Crystal  Space group  Case  Method  Remark  Result
surface reaction CNH2_ads → NH2_ads + C_ads at the Co/Si-terminated (100) surface of CoSi  -  -  harmonic transition-state theory on RPBE//rev-vdW-DF2  the surface itself rearranges  log10 of the site-normalized backward rate constant in s⁻¹ at unit coverages, 300 °C 2.6
the gas-phase dissociation TaHF → TaH + F  -  -  PBE0-D3(BJ)//ωB97X-D3(BJ)  not checked against measurements; includes a large, rough spin-orbit shift; a ground state's spin is unsure  dissociation energy at 0 K 6.48 eV
quartz (SiO2)  P3221, No. 154  bismuth substituting for silicon, minimum-energy configuration at every charge state  DFT (r2SCAN)  the supercell may bias an open shell's anisotropy; not checked against measurements  slope of the defect formation energy versus biaxial strain in the (001) plane (tensile positive) for charge state 0 -79 meV/%; lowest slope of formation energy vs. tensile strain among defect orientations, uniaxial stress along [100], charge 0 -60 meV/%; dE_f/dε for uniaxial stress ∥ [100] (ε > 0 in tension, q = 0, max. over orientations) 13 meV/%
Si3Ge (P-4m2) with B on 12.5% of the Ge sites (1.5×10²¹ cm⁻³)  -  ordered alloy, periodic array of neutral dopants, at the undoped r2SCAN lattice, no spin-orbit coupling  HSE06 on r2SCAN geometries  not checked against measurements  doping-induced shift of the lowest level of the split conduction band edge 0.129 eV; spectral weight of the lowest sublevel of the split CBM 82 %; doping-induced shift of the second-lowest level of the split conduction band edge 0.427 eV; spectral weight of the second-lowest sublevel of the split CBM 17 %